Simulation summary

- YPbO (P4/nmm): DFT-r2SCAN total magnetic moment per atom 0.00 μB/atom
- Sn3BaS4 (Cm): r2SCAN+rVV10 total magnetic moment per atom 0.00 μB/atom
- InSb2Se3 (C2/m): r2SCAN+rVV10 total magnetic moment per atom 0.00 μB/atom
- Zn2Cs3F7 (I4/mmm): DFT-r2SCAN total magnetic moment per atom 0.00 μB/atom
- Sr2TmGaSe5 (Cmc21): r2SCAN+rVV10 (remark: 4f moments left out) total magnetic moment per atom 0.00 μB/atom
- HfCuGe (Pnma): DFT-PBEsol total magnetic moment per atom 0.00 μB/atom
- AuBiO3 (Pnma): r2SCAN+rVV10 total magnetic moment per atom 0.00 μB/atom
- Zr8C4O (P-4m2): DFT-r2SCAN total magnetic moment per atom 0.00 μB/atom
- NbTi4Ge3 (I4/mcm): DFT-r2SCAN total magnetic moment per atom 0.00 μB/atom
- Zn15NiV16O48 (P1): r2SCAN+U (remark: the magnetic order is undecided) total magnetic moment per atom 0.17 μB/atom
- InS (I4/mmm): HSEsol total magnetic moment per atom 0.00 μB/atom
- In2Mg7 (P-31m): DFT-r2SCAN total magnetic moment per atom 0.00 μB/atom
- L21 GaTaCo2: r2SCAN+rVV10 total magnetic moment per atom 0.50 μB/atom
- Nb2RuB2 (P4/mnc): DFT-r2SCAN total magnetic moment per atom 0.00 μB/atom
- NiCo2 (I4/mmm): DFT-r2SCAN total magnetic moment per atom 1.48 μB/atom
- Sc3GeTe2 (Fddd): r2SCAN+rVV10 total magnetic moment per atom 0.00 μB/atom
- Ba16PO15 (Im-3m): r2SCAN0 total magnetic moment per atom 0.00 μB/atom
- Chevrel-phase Mo6BiSe8: DFT-r2SCAN total magnetic moment per atom 0.00 μB/atom
- Zn2Ge2AsP3 (C2): DFT-r2SCAN total magnetic moment per atom 0.00 μB/atom
- La4Te2Br3 (P-3m1): optB86b-vdW total magnetic moment per atom 0.00 μB/atom
- Nb8In7NaF48 (R-3): DFT-r2SCAN total magnetic moment per atom 0.00 μB/atom
- Zn7Rh2Ba3 (I4/mmm): DFT-r2SCAN total magnetic moment per atom 0.00 μB/atom
- RuMg3Er2 (P4/mmm): r2SCAN+rVV10 (remark: 4f moments left out) total magnetic moment per atom 0.00 μB/atom
- OsHo4Te (Pnma): r2SCAN+rVV10 (remark: 4f moments left out) total magnetic moment per atom 0.00 μB/atom